First-principles data

At the r²SCAN+rVV10 level, the reaction Hf(MeCp)2Me(OMe) → C14H19HfO* + H* (by C-H scission; Hf(MeCp)2Me(OMe) = methoxo(methyl)bis(methylcyclopentadienyl)hafnium) at a full inhibitor layer of butylphosphonic acid (bound by BuPO3H2 → PC4H10O3* + ½ H2; 5.7 per nm²), less one molecule per cell, on clean ruthenium (0001) surface (1.57 nm² cell) (remark: an unconfirmed saddle; the reference layer relaxed to a lower form) shows a Bader charge of the reacting Ru atom at the transition state of 0.09 e, a Bader charge of the reacting C atom at the transition state of -0.08 e and a Bader charge of the reacting H atom at the transition state of -0.18 e.